[WC] zinc-blende HgSe in F-43m, -3% (111) biaxial strain, out-of-plane dimension fixed: energy relative to the unstrained cell = 20.52 meV/atom, mean in-plane stress, positive in tension = -3.935 GPa
[DFT-PBEsol] ZrGeO₄ in Cmmm, +1.6% biaxial strain parallel to (010): energy relative to the unstrained cell = 10.79 meV/atom, mean in-plane stress, positive in tension = 9.687 GPa
[WC] BaTeSe₂ in P4mm, +1% biaxial strain parallel to (001): energy relative to the unstrained cell = 2.876 meV/atom, mean in-plane stress, positive in tension = 1.426 GPa
[DFT (LDA)] ordered In₀.₅Ga₀.₅S₀.₅Te₀.₅ in Pm, -1% biaxial strain parallel to (001): energy relative to the unstrained cell = 0.837 meV/atom, mean in-plane stress, positive in tension = -0.536 GPa
[MACE-MPA-0 (machine-learned potential)] Zn₂TiSi in P4/mmm, +2% biaxial strain parallel to (001): energy relative to the unstrained cell = 7.961 meV/atom, mean in-plane stress, positive in tension = 4.289 GPa
[rVV10] Bi₃S₃O₂ in I4/mmm, +0.8% biaxial strain parallel to (001): energy relative to the unstrained cell = 1.477 meV/atom, mean in-plane stress, positive in tension = 1.358 GPa
[DFT-PBEsol] stannite ZnCu₂GeS₄, -1% biaxial strain parallel to (001): energy relative to the unstrained cell = 1.149 meV/atom, mean in-plane stress, positive in tension = -1.022 GPa
[DFT (LDA)] Mg₄GeSe₅ in I4/m, +0.5% biaxial strain parallel to (001): energy relative to the unstrained cell = 0.458 meV/atom, mean in-plane stress, positive in tension = 0.793 GPa